Computed values

Calculations on the (110) surface of Fe2PN3 (Cmc21) with DFT-r2SCAN yield a surface energy γ of 1.43 J m⁻².

With r2SCAN+rVV10, we obtain for the Cs2NiTe2 (131) surface (#65) (spin polarisation off) a surface energy γ of 0.40 J m⁻².

With DFT-r2SCAN, we obtain for the Gd2Ge2O7 (201) surface (#92) a surface energy γ of 1.37 J m⁻².

Calculations on the Sr2Ga2Se5 (100) surface (#61) with r2SCAN+rVV10 yield a surface energy γ of 0.57 J m⁻².

With r2SCAN+rVV10, we obtain for the (101) surface of LiGaO2 (Pnma) a surface energy γ of 1.37 J m⁻².

With r2SCAN+rVV10, we obtain for the Pt8GaAs (312) surface (#83) a surface energy γ of 1.38 J m⁻².

With r2SCAN+rVV10, we obtain for the (010) surface of MgZnSbN3 (Cmc21) a surface energy γ of 1.09 J m⁻².

With r2SCAN+rVV10, we obtain for the LiVO2(OH)2 (22-3) surface (#15) a surface energy γ of 0.57 J m⁻².

With r2SCAN+rVV10, we obtain for the YB3O6 (001) surface (#2) a surface energy γ of 0.40 J m⁻².

Calculations on the TaPd3 (021) surface (#59) with DFT-r2SCAN yield a surface energy γ of 2.25 J m⁻².

With DFT-r2SCAN, we obtain for the Pb2InTe2I (021) surface (#63) a surface energy γ of 0.15 J m⁻².

With r2SCAN+rVV10, we obtain for the Tl3AgI4 (103) surface (#59) a surface energy γ of 0.25 J m⁻².